Calculated properties

* InGa3O6 [Cm], +1.5% biaxial strain in the (001) plane, other dimensions held: PBE strain energy E$_s$ 4.954 meV per atom, half-trace of the in-plane stress tensor (compression negative) 4.681 GPa
* GeSi5N8 [I-4], +1.6% biaxial strain in the (001) plane, other dimensions held: PBEsol (remark: doubtful) directionally averaged hole effective mass (harmonic mean) 1.305 m₀
* CsGeBrI$_2$ [Cm]: MACE-MPA-0 (machine-learned potential) shear modulus (VRH average) 5.32 GPa, polycrystalline Young's modulus (Hill) 13.79 GPa, polycrystalline Poisson's ratio ν (Hill average) 0.295, longitudinal wave speed c$_L$ in a polycrystal 2.129 km/s, transverse acoustic velocity v$_T$ in polycrystalline form 1.147 km/s, Debye temperature from elastic wave velocities 107.8 K
* GaB3N3P [Pmm2]: GLLB-SC theoretical E$_{gap}$ 2.7 eV
* Fe$_2$SbPSe$_6$, freestanding sheet, isotropic in-plane strain of +3%: PBEsol magnetic moment 0.2 Bohr magnetons per atom
* LaMn4In8 [I4/mmm]: PBEsol magnetic moment 0.8 Bohr magnetons per atom
* Cd$_3$PbS$_4$ [Pm-3m]: PBE (remark: doubtful: it includes the strain energy of another functional's geometry) enthalpy of formation -0.5 eV per atom
* HfWO$_5$ [Pmn2$_1$]: RPBE enthalpy of formation -2.5 eV per atom